DFT (r2SCAN) run on Mg2NiPd (P4/mmm) finished: bulk modulus K = 100 GPa
DFT (r2SCAN) run on In3Pd12Y (P4/mmm) finished: bulk modulus K = 153 GPa
DFT (r2SCAN) run on Mg2Co5SiB2 (P4/mbm) finished: bulk modulus K = 209 GPa
r2SCAN+rVV10 run on RhTe4Y5 (I4/mmm) finished: bulk modulus K = 65 GPa
DFT (r2SCAN) run on Sr2Pd (Pnma) finished: bulk modulus K = 30 GPa
DFT (r2SCAN) run on YAgAu2Zn2 (P-3m1) finished: bulk modulus K = 102 GPa
DFT (r2SCAN) run on AuCu3Pd12 (P4/mmm) finished: bulk modulus K = 179 GPa
r2SCAN+U run on MnNb3O8 (Cm) finished: bulk modulus K = 165 GPa
DFT (r2SCAN) run on BaLaCuS3 (Pnma) finished: bulk modulus K = 65 GPa
DFT (r2SCAN) run on GeRhSiY2 (C2/m) finished: bulk modulus K = 105 GPa
DFT (r2SCAN) run on InMg4 (I4/m) finished: bulk modulus K = 43 GPa
DFT (r2SCAN) run on YNi4P2 (P42/mnm) finished: bulk modulus K = 182 GPa